Calculated properties

monoclinic Fe$_{2}$Zn$_{5}$ (C2/m) / r2SCAN / maximum local moment m$_{max}$: 2.78 μB / saturation magnetisation μ_0M_s: 0.00 T / magnitude of the spin polarisation of the Fermi-level density of states: 0.00 % / energetic preference for ferromagnetism over the lowest-lying alternative ordering: -22 meV per magnetic atom
Ta3Rh (Pm-3n) / r2SCAN / computed band gap: 0.0 eV; vs measured: band gap = 0 eV (A15, a metal, no gap)
cubic Co$_{7}$IrPd$_{24}$ (Pm$\bar{3}$m) / r2SCAN / magnetic moment: 0.8 Bohr magnetons per atom
Bi4Ge3O12 (I-43d) / HSE06 with spin-orbit coupling / computed band gap: 4.5 eV; vs measured: band gap = 4.1 eV (eulytite, 298 K, approximate)
orthorhombic B$_{2}$MoNi(102) (Pnma), without spin polarization / r2SCAN / work function Φ: 4.1 eV
orthorhombic CCaO$_{5}$Te (Pbca) / r2SCAN / heat of formation: -1.9 eV atom⁻¹
ScGa3N4 (Cm), interstitial Al / r2SCAN, against HSE06's band edges / deepest defect level measured from the nearest band edge: 0.42 eV
Sr8Bi11SbO38 (P2) / r2SCANh / heat of formation: -1.6 eV atom⁻¹
cubic OsPdSb$_{6}$ (Pn$\bar{3}$) / r2SCAN / shear modulus: 57 GPa / E: 143 GPa
orthorhombic B$_{4}$MoTa$_{2}$Ti$_{3}$(001) (Amm2) / r2SCAN (remark: on the first side of (001), O next to Ti, H to B, Ta and Ti) / final-state energy for H$_{2}$O dissociation onto adjacent sites (r2SCAN): -3.04 eV
tetragonal Fe$_{2}$Si$_{2}$U (I4/mmm) / r2SCAN / mass density: 8.63 g/cm^3 / E$_{compound}$ − E$_{competing}$ phases: -39 meV atom⁻¹ / cohesive energy E$_{c}$: 5.25 eV atom⁻¹ / total density of states (TDOS) at E$_{F}$: 0.48 per eV per atom
tetragonal Hg$_{2}$InZr$_{5}$ (I4/mmm) / r2SCAN / heat of formation: -0.3 eV atom⁻¹